DFT results

Al3Hf in I4/mmm, Al-rich by 0.2 at.%, D0_22 phase by RPBE + transition-state theory with r²SCAN vibrations (remark: the same calculation in r2SCAN missed its lab check on diffusion in compounds; a lower path may exist) => Ea(Al, ∥ c, 300 °C) for net transport, non-tracer 1.76 eV, log₁₀ of the c-axis Al diffusivity for net mass transport (not the tracer diffusivity) in cm²/s at 100 °C -26.1, log₁₀ of the c-axis Al diffusivity for net mass transport (not the tracer diffusivity) in cm²/s at 300 °C -17.8, log₁₀ of the c-axis Al diffusivity for net mass transport (not the tracer diffusivity) in cm²/s at 400 °C -15.5